| Crystal | System | Theory | Remark | Result |
|---|---|---|---|---|
| clean NiSi(010) (Pnma setting, b the shortest axis) | Pt atom (bonded to 4 C, and to Si of the surface) of intact adsorbed Pt(MeCp)Me3, surface coverage 0.89 nm⁻² | r2SCAN ΔSCF on r2SCAN+rVV10 geometries | not checked against measurements; the thin slab distorts; the surface is metastable, as it has a lower form; partly dissociated, with a bond stretched by over 18%; at best metastable, as a reacted form is lower; less sure for a transition metal in a compound | core-level Pt 4f7/2 binding-energy shift (relative to Pt bonded to 8 C in gaseous Pt(MeCp)Me3, after adding the adsorbate-free surface's work function) -1.21 eV; initial-state part of the Pt 4f7/2 shift (relative to Pt bonded to 8 C in gaseous Pt(MeCp)Me3, after adding the adsorbate-free surface's work function) 1.11 eV; final-state (screening) part of the Pt 4f7/2 shift (relative to Pt bonded to 8 C in gaseous Pt(MeCp)Me3, after adding the adsorbate-free surface's work function) -2.32 eV |
| (2×2) phase of fcc-site O on Ir(111) at 1/4 ML coverage | Pt atom (bonded to 8 C) of intact adsorbed Pt(MeCp)Me3, surface coverage 0.98 nm⁻² | PBEsol ΔSCF on r2SCAN+rVV10 geometries | not checked against measurements; less sure for a transition metal in a compound | core-level Pt 4f7/2 binding-energy shift (relative to Pt bonded to 8 C in gaseous Pt(MeCp)Me3, after adding the adsorbate-free surface's work function) 0.10 eV |
| bare (0001)-oriented ruthenium surface | Pt atom (bonded to 6 C, and to Ru of the surface) of intact adsorbed Pt(MeCp)Me3, surface coverage 0.99 nm⁻² | r2SCAN ΔSCF on r2SCAN+rVV10 geometries | not checked against measurements; partly dissociated, with a bond stretched by over 18%; at best metastable, as a reacted form is lower; less sure for a transition metal in a compound | core-level Pt 4f7/2 binding-energy shift (relative to Pt bonded to 8 C in gaseous Pt(MeCp)Me3, after adding the adsorbate-free surface's work function) -0.89 eV; initial-state part of the Pt 4f7/2 shift (relative to Pt bonded to 8 C in gaseous Pt(MeCp)Me3, after adding the adsorbate-free surface's work function) 1.76 eV; final-state (screening) part of the Pt 4f7/2 shift (relative to Pt bonded to 8 C in gaseous Pt(MeCp)Me3, after adding the adsorbate-free surface's work function) -2.65 eV |
| bare α-Al2O3 (0001) substrate | Pt atom (bonded to 8 C) of intact adsorbed Pt(MeCp)Me3, surface coverage 0.73 nm⁻² | PBEsol ΔSCF on r2SCAN+rVV10 geometries | not checked against measurements; less sure for a transition metal in a compound | core-level Pt 4f7/2 binding-energy shift (relative to Pt bonded to 8 C in gaseous Pt(MeCp)Me3) 0.11 eV |
| Si(100)-p(2×2) (clean, buckled dimers) | Pt atom (bonded to 4 C, and to Si of the surface) of intact adsorbed Pt(MeCp)Me3, surface coverage 0.85 nm⁻² | PBEsol ΔSCF on r2SCAN+rVV10 geometries | not checked against measurements; partly dissociated, with a bond stretched by over 18%; at best metastable, as a reacted form is lower; less sure, as electrons probably drifted into a level that the hole pulls down; less sure for a transition metal in a compound | core-level Pt 4f7/2 binding-energy shift (relative to Pt bonded to 8 C in gaseous Pt(MeCp)Me3) -0.55 eV |